[r²SCAN+rVV10] SnMg6Se8 in Fm-3m: net magnetic moment = 0.00 μB/atom
[r²SCAN] NiLa2O4 in P42/ncm: shear modulus = 48 GPa, Young's modulus = 128 GPa
[r²SCAN] Tm2O2Se in P-3m1: density = 9.14 g/cm³, energy above competing phases = -82 meV/atom
[HSE] SnSi4 in I41/a: calculated band gap = 1.09 eV